Simulation summary

Q: What does transition-state theory on optB88-vdW//r2SCAN+rVV10 give for the reaction Ru(tmm)(CO)3 → Ru(CO)3* + tmm* (Ru(tmm)(CO)3 = tricarbonyl(trimethylenemethane)ruthenium) at a full inhibitor layer of benzotriazole (bound by benzotriazole → C6H4N3* + ½ H2; 4.7 per nm²) on bare Cu(111) surface (supercell area 1.48 nm², p_gas = 10 Pa) (remark: not checked against measurements; a surface atom is drawn up, over an unknown barrier; from a constrained structure, not a true saddle; its electronic state is in doubt; with estimated vibrations)?
A: The common logarithm of the forward reaction rate coefficient (per second, from the adsorbed state) at 250 °C is -20.2.

Task: estimate the harmonic transition-state theory on r2SCAN+rVV10//rev-vdW-DF2 result for the reaction Ru(tmm)(CO)2* → Ru(CO)2* + tmm* on Al-terminated RuAl(100) (tmm: trimethylenemethane) (remark: the same calculation in rev-vdW-DF2 missed its lab check on barriers; a bond is so stretched that an adsorbate may be little more than its pieces).
Answer: log10(k_1/s⁻¹), forward step, T = 200 °C 9.7, log10(k_1/s⁻¹), forward step, T = 300 °C 10.4 and log10(k_1/s⁻¹), forward step, T = 400 °C 10.8

Task: estimate the scalar-relativistic r2SCAN result for the Ca–Re pair (neutral atoms, isolated) (lowest-energy state found, separate α and β spatial orbitals) (remark: spin-contaminated, so the true ground state's may differ).
Answer: net unpaired electron count at an internuclear distance of 2.2 Å 3 and net unpaired electron count at an internuclear distance of 2.4 Å 3

Q: What does r2SCAN give for the coincidence interface of RuAl(110) with Ti-terminated TiN(111) (periodic interface cell with 13:21 surface cells, 11.3° between the lattices, TiN strain 1.7% × -1.2%) (remark: not checked against measurements; an idealized interface)?
A: The work of separation for cohesive failure in the RuAl, leaving its interfacial layer bonded to the other side is 4.18 J m⁻².

Task: estimate the r2SCAN result for a Zn atom (bonded to 4 O; 2.98 Å from the defect) at an O vacancy holding one H (charge -1; as H on metal; the missing O was bonded to 2 In and 1 Zn; nearest metals In at 1.6 Å, In at 2.1 Å, In at 2.2 Å, Zn at 2.6 Å and Zn at 3.1 Å) in amorphous In-Ga-Zn oxide (In:Ga:Zn = 3:1:1) (remark: not checked against measurements; a learned potential made the glass; it may ionize in a larger cell; metals trap two of the electrons, and in HSE06 such forms are almost never as stable as charge +1; without the cell's charged background, about 0.2 eV higher per unit of positive charge; with the core hole its sign may differ).
Answer: Zn 1s binding energy shift in the initial-state approximation, relative to the Zn mean in the pristine film -0.12 eV and initial-state Zn 1s core-level binding energy shift relative to the same atom in the defect-free structure 0.05 eV

Q: What does r2SCAN+rVV10 on rev-vdW-DF2 geometries give for an ordered monolayer of the phosphonic acid C6H2F5O3P (R-PO(OH)2 → RPO3H* + H*, R = pentafluorophenyl, H* on a surface anion) on bare Cu2O(111) (2.15 molecules per nm², 2 per cell) (remark: this kind of calculation missed its lab check; such changes were mostly too negative; a non-stoichiometric surface may be more stable; a proton has passed between the heads, so the equation gives their average form; includes a rearrangement of the surface)?
A: The ΔWF upon coating (vacuum-level offset, band bending not included) is 0.49 eV.

Q: What does r2SCAN give for an O atom (bonded to 1 In and 2 Ga; 2.64 Å from the defect) at interstitial H (charge -1; as a hydroxyl; nearest metals Zn at 2.5 Å, Ga at 2.5 Å, Ga at 2.6 Å, Ga at 2.8 Å and Ga at 3.2 Å) in amorphous In-Ga-Zn oxide (In:Ga:Zn = 2:3:1) (remark: such values missed their lab check; a learned potential made the glass; metals trap two of the electrons, and in HSE06 such forms are almost never as stable as charge +1)?
A: The ¹⁷O quadrupole coupling constant (C_Q) is 6.01 MHz and the η_Q is 0.24.

Q: What does HSE06 give for fluorine in an interstitial position (Fᵢ) in cubic boron arsenide (charge state -1)?
A: The on-site IFC of F (isotropic) is 9.3 eV/Å².

Q: What does r2SCAN on HSE06 geometries give for the complex formed by a vacant oxygen site and a magnesium substitutional on silicon (VO–MgSi) in quartz (silica) in P3₂21 (charge -1, spin 1/2, about C1 symmetry, nucleus: O with 1 Si at 1.55 Å and 1 Mg at 1.82 Å, 4.28 Å from the atom with the most spin) (remark: in a test radical the isotropic part was over 25% off the all-electron value)?
A: The Fermi contact hyperfine coupling a_iso of ¹⁷O is -3.26 MHz and the electron–nuclear dipolar coupling constant T for ¹⁷O (A∥ = A_iso + 2T) is -1.62 MHz.

Task: estimate the scalar-relativistic r2SCAN result for the Cu–Zr pair (neutral atoms, isolated) (lowest-energy state found, classical scattering from the repulsive branch, as a function of c.m. collision energy) (remark: not checked against measurements).
Answer: σ_m at 100 eV 3.83 Å², σ_m at 300 eV 2.42 Å², σ_m at 1000 eV 1.38 Å² and σ_m at 3000 eV 0.734 Å²

Task: estimate the r2SCAN+rVV10 result for a 4-atom Ru cluster on bare wurtzite ZnO(10-10) (lowest form found, unreacted with the surface) (remark: this method missed its lab check; its magnetic state differs between methods).
Answer: formation energy per atom with respect to bulk metal 2.70 eV and cohesive energy per atom of the adsorbed cluster, including its bonding to the surface, vs. free atoms (positive = bound) 3.97 eV

Q: What does harmonic transition-state theory on rev-vdW-DF2 give for the reaction Ru(CH2CHCHCH2)(PhEt)* → Ru(cyclo[C(CHCH3)CHCHCHCHCH])(CH2CHCHCH2)* + H* on Ru(10-11) (PhEt: ethylbenzene) (remark: this method missed its lab check on barriers; the barrier may be far too high, as the path may not begin at the reactant's lowest pose)?
A: The log10(k_1/s⁻¹), forward step, T = 200 °C is 5.6, the log10(k_1/s⁻¹), forward step, T = 300 °C is 6.9, the log10(k_1/s⁻¹), forward step, T = 400 °C is 7.8 and the log10 of the reactive sticking coefficient at 300 °C is 0.0.

Task: estimate the a collision-limit estimate on ωB97M(2)//PBE0-D3(BJ) result for the gas-phase reaction GeH3Br → GeH2Br + H (remark: not checked against measurements).
Answer: common logarithm of an upper bound on the high-pressure-limit rate constant in s⁻¹ at 200 °C -21.1, common logarithm of an upper bound on the high-pressure-limit rate constant in s⁻¹ at 300 °C -14.4 and common logarithm of an upper bound on the high-pressure-limit rate constant in s⁻¹ at 400 °C -9.7

Q: What does ωB97M-V without VV10//ωB97X-D3(BJ) give for gaseous TiF4(CO) (name: carbonyltetrafluorotitanium)?
A: The molecular dipole moment is 1.76 D.

Task: estimate the B3LYP-D4/C-PCM with 12 explicit outer waters result for [Zr(C₂H₃O₂)(OH)(H₂O)₆]²⁺(aq) (dodecahedral, singlet, ligand bound by 1 carboxyl O; ligand, in any protonation state: acetate).
Answer: mean coordination bond length ⟨Zr–O(carboxyl)⟩ 2.180 Å, average Zr–OH bond length 2.068 Å, average Zr–O_w bond distance 2.275 Å, H-bond count with outer waters (solute as donor) 11 and number of hydrogen bonds donated to the solute by outer-shell water molecules 3

Q: What does r2SCAN give for a Ga atom (with a share of the trapped electrons; neighbours O at 1.83, 1.89 and 1.95 Å; nearest metal In at 2.63 Å; 2.14 Å from the defect) at an O vacancy holding one H (charge -1; as H on metal; the missing O was bonded to 2 In, 1 Ga and 1 Zn; nearest metals In at 2.1 Å, Zn at 2.1 Å, Ga at 2.1 Å, In at 2.2 Å and Zn at 3.3 Å) in a-InGaZnO (In:Ga:Zn = 2:1:3) (remark: a learned potential made the glass; metals trap two of the electrons, and in HSE06 such forms are almost never as stable as charge +1; includes a lasting rearrangement of the glass)?
A: The additional s electron count in the atom's sphere compared with its defect-free value is 0.11.

Q: What does r2SCAN+rVV10 give for cubic (B1) AlN with 12.5% Be on the cation sublattice and 4.17% compensating vacancies on the N sublattice (0 GPa, Al₄₂Be₆N₄₆ quasirandom supercell, single configuration)?
A: The volume/cation is 16.30 Å3.

Q: What does RPBE on rescaled r2SCAN geometries give for (100) cleavage of cubic cobalt disilicide (CoSi₂) in Fm-3m (fluorite, interlayer spacing at the cut 1.33 Å, complementary Co and Si terminations) (remark: not checked against measurements; may be of another magnetic state)?
A: The Griffith work of fracture after relaxation in a 1×1 in-plane cell (both fracture surfaces together) is 4.18 J m⁻², the unrelaxed cleavage energy (total for both faces) is 4.24 J m⁻² and the maximum traction under rigid separation (estimated at the r2SCAN peak-traction opening) is 25.8 GPa.

Q: What does RPBE ΔSCF on r2SCAN+rVV10 geometries give for an S atom (in C6H5S; bonded to C, and to 2 Co of the surface) of reacted PhSH (split into C6H5S (on Co) and H (on Co)) on pristine Co(0001) (1.19 nm⁻² coverage) (remark: not checked against measurements; other products may be lower)?
A: The core-level S 2p3/2 binding-energy shift (relative to S bonded to H and C in gaseous PhSH, after adding the adsorbate-free surface's work function) is -2.24 eV.

Q: What does transition-state theory on optB88-vdW//r2SCAN+rVV10 give for the reaction [C4H11O3Si]* + Mo(CO)6 → [C4H11O3Si]Mo(CO)5* + CO at a full inhibitor layer of butyltrihydroxysilane (bound by Si(nBu)(OH)3 → SiC4H11O3* + ½ H2; 5.4 per nm²), less one molecule per cell, on bare W(110) surface (supercell area 1.48 nm², p_gas = 10 Pa) (remark: not checked against measurements; from a constrained structure, not a true saddle; the reference layer relaxed to a lower form; the separated products may be too high; the top may be a constrained point on the way into the layer; with estimated vibrations)?
A: The log10 of the net rate per site in s⁻¹ at 150 °C, for this reaction in the absence of competing ones is -27.9, the log10 of the net rate per site in s⁻¹ at 250 °C, for this reaction in the absence of competing ones is -23.1 and the log10 of the net rate per site in s⁻¹ at 350 °C, for this reaction in the absence of competing ones is -19.8.

Task: estimate the r2SCAN result for the (10-10) 180° domain wall in wurtzite CdS (zigzag inversion domain wall, IDB* model) (remark: not checked against measurements).
Answer: domain-wall energy 103.8 mJ/m², domain-wall sideways-motion barrier per unit area (entire wall advancing one step) 171.6 mJ/m² and change in polarization across the domain wall 104.7 μC cm⁻²

Q: What does PBEsol give for an (010)-oriented 180° domain boundary in polar orthorhombic HfO₂, space group Pca2_1 (locally Pbca wall with reversed tetragonal pattern and polar layers in register, biaxial strain -3% across the polar axis) (remark: not checked against measurements)?
A: The domain-wall energy is -88.7 mJ/m², the E_b for whole-wall migration by one step, oxygen staying within its cation tetrahedron is 435.2 mJ/m² and the polarisation jump ΔP across the wall, oxygen not leaving its cation tetrahedron is 127.2 μC cm⁻².

Task: estimate the rev-vdW-DF2 result for an adlayer of PhMe on Mo(110) (1.75 nm² cell).
Answer: work function at a coverage of 2.3 per nm² 3.49 eV and mean net charge per adsorbate from Bader analysis, coverage 2.3 per nm² -1.09 e

Q: What does detailed balance with unit sticking on rev-vdW-DF2 give for the surface species Al(C₂H₅)₂(pentane-2,4-dionato) on aluminum/nickel-terminated NiAl(110) (acac: acetylacetonate) (remark: this method missed its lab check on binding energies)?
A: The lg(k_des/s⁻¹) at T = 200 °C is 9.6, the lg(k_des/s⁻¹) at T = 300 °C is 11.6 and the lg(k_des/s⁻¹) at T = 400 °C is 12.9.